| Compound | Symmetry | Case | Functional | Remark | Result |
|---|---|---|---|---|---|
| NbSeSI2 | P-1 | - | r²SCAN+D3(BJ) | - | ΔHf -0.89 eV atom⁻¹ |
| CrPd4Au4 | I4/mmm | (100) surface, 8.4 Å film | HSE06 | not the ground state | magnetic moment 0.44 μ_B/atom |
| hexagonal CoMnGe | - | substitutional gold impurity at the manganese site, substituted fraction x = 1/12 | PBEsol+DMFT | - | maximum dynamically screened moment of a d shell in the paramagnetic state 3.281 Bohr magnetons; largest instantaneous d-electron local moment 3.483 Bohr magnetons |
| Ca5Pt2 intermetallic | C2/c | (001) face, thickness t = 3.7 Å | HSE06 | doubtful: it includes the strain energy of another functional's geometry | E_surf 0.66 J m-2 |
| AuNaKAsO4 | I-4 | - | TASK | - | calculated electronic band gap 1.51 eV |
| Ba2Ir2S3O | Pm | - | vdW-DF-cx | - | calculated electronic band gap 0.00 eV |
| Pd6Ga8Al | R-3 | - | MACE-MPA-0 (machine-learned potential) | without LO-TO splitting | highest phonon wavenumber at q = 0 (without LO–TO splitting) 282 cm-1 |
| A15 IrMo3 | - | substitutional bismuth impurity at the molybdenum site, substituted fraction x = 1/24 | r2SCAN | - | substitutional energy 2.61 eV |
| RuSn intermetallic | Pm-3m | (110) face, thickness t = 9.0 Å | r²SCAN+SOC | doubtful | E_vac − EF 4.62 eV |
| La2ZnIn intermetallic | P4/mmm | - | PBEsol | - | V/N 27.2 Å³/atom |
| SrAl2Te4 (strontium aluminum telluride) | Cccm | substitutional tin impurity at the aluminum site, substituted fraction x = 1/8 | r²SCAN+D3(BJ)-ATM | doubtful: it includes the strain energy of another functional's geometry | substitutional energy 1.56 eV |
| In2SiO5 | P-1 | Pb substituting for In (site 4 of 4), 1 in 8 | HSE06 | doubtful: a hybrid seldom loses a moment, so this one has probably kept a false state from its start | calculated width of the largest electronic gap close to EF 2.102 eV; calculated occupied-unoccupied gap 0.000 eV; total spin magnetic moment of the cell 0.000 Bohr magnetons; largest atomic spin magnetic moment 0.000 Bohr magnetons |